DFT results

compound & space group & case & functional & result & experimental value \\
\hline
HfMnAl$_{5}$ & P4/mmm & - & r²SCAN & width of hyperbolic range 0.00 eV; mean interband ε2 from 800 to 2500 nm 43 & - \\
La$_{2}$Cu$_{3}$AlGe$_{4}$ & P-4m2 & - & r²SCAN & electrons per atom (filled shells, Al 3p) 2.0; band centre from the Fermi level (filled shells, Al 3p) -4.74 eV; electrons per atom (filled shells, Ge 4s) 1.4; band centre from the Fermi level (filled shells, Ge 4s) -8.96 eV; electrons per atom (filled shells, Ge 4p) 3.0; band centre from the Fermi level (filled shells, Ge 4p) -3.34 eV & - \\
ZrNiC & P-62m & - & r²SCAN & computed band gap 0.00 eV & - \\
Hg$_{2}$SiO$_{4}$ & Fddd & - & r2SCAN+rVV10 shifted to the HSE06 gap & refractive index at long wavelengths 1.99; electronic permittivity 3.95; refractive index at 589 nm 2.04; birefringence at long wavelengths 0.186; birefringence at 589 nm 0.197; Abbe number 27 & Hg2SiO4 (phase not stated): refractive index = 1.89 (at 589 nm, middle principal value) \\
LaSi$_{3}$N$_{5}$ & P2$_{1}$2$_{1}$2$_{1}$ & - & r²SCAN & elastic constant (C44) 103 GPa; elastic constant (C55) 98.8 GPa; elastic constant (C66) 127 GPa & - \\
YScAu$_{2}$Sn$_{2}$ & Pm & Mössbauer signal from 119Sn nuclei & r²SCAN & mean isomer shift against CaSnO3 or SnO2 1.70 mm/s & - \\
Ti$_{5}$Co$_{4}$Ag & P4/mmm & - & r²SCAN & unscreened plasma energy of free electrons 3.53 eV; least unscreened plasma energy over polarisations 2.86 eV; lowest plasmon 14.69 eV; sunlight absorbed by an opaque piece 47 %; daylight through a 10 nm film 25 %; width of hyperbolic range 0.00 eV & - \\
Ca2ZrSi4O12 & P21/m & - & r2SCAN shifted to the HSE06 gap & onset of direct absorption at 1 per μm 7.04 eV; computed onset above band gap 0.30 eV; onset of direct absorption at 10 per μm 7.20 eV; direct absorption at 589 nm 0.00 per μm; efficiency of an ideal solar cell 0.5 μm thick by direct absorption 0.0 % & - \\
Ta$_{4}$RhIr$_{3}$ & Pmmm & Mössbauer signal from 193Ir nuclei & r²SCAN & mean isomer shift against Ir metal 1.01 mm/s & - \\
CdC$_{4}$N$_{2}$H$_{4}$Cl$_{2}$ & C2/m & - & r²SCAN & r2SCAN gap without the coupling 2.83 eV & - \\
TaFe & Pm-3m & - & r2SCAN+SOC & orbital moments (spins along a, Ta) -0.010 μB; orbital moments (spins along a, Fe) 0.044 μB & - \\
TaVRh$_{2}$ & P4/mmm & - & r²SCAN & energy of formation -0.47 eV/atom & - \\
MnAu14Zn & Amm2 & - & r²SCAN & sizes of spin moments (with spin-orbit coupling, Mn) 4.29 μB & - \\
K$_{2}$HfWO$_{6}$ & Fm-3m & - & r²SCAN & energy above hull 12 meV/atom; cohesive energy 6.10 eV/atom; density 6.89 g/cm³; formation energy with spin-orbit coupling -2.782 eV/atom & - \\
TeSe & I4/m & - & r2SCAN+rVV10 & reflectance (450 nm) 62 %; reflectance (550 nm) 58 %; reflectance (633 nm) 58 %; reflectance (650 nm) 58 % & - \\
Ni$_{3}$Ru$_{2}$Ir$_{4}$ & C2/m & - & r²SCAN & unscreened plasma energy of free electrons 4.77 eV; least unscreened plasma energy over polarisations 3.61 eV; plasmonic quality −ε1/ε2 at 633 nm 0.57; sunlight absorbed by an opaque piece 24 %; daylight through a 10 nm film 8 %; width of hyperbolic range 0.00 eV & - \\